Within r2SCAN+rVV10, Zn substituting for Al in MoRu3Al2 (P4/mmm) (1 in 8) is found to have a DOS near E_F (about ±0.4 eV) of 0.630 states/eV per atom. tetragonal TiNbRu₂ (110) (P4/mmm) (6.5 Å film) was studied in DFT-PBEsol, where its theoretical electronic band gap equals 0.00 eV. monoclinic Ag₄Al₂Ga (Pm) was studied in DFT-HSE06, where its theoretical electronic band gap equals 0.00 eV. Within DFT-PBEsol, tetragonal PtIn₄ (101) (P4/nbm) (4.3 Å film) is found to have a work function Φ of 4.09 eV.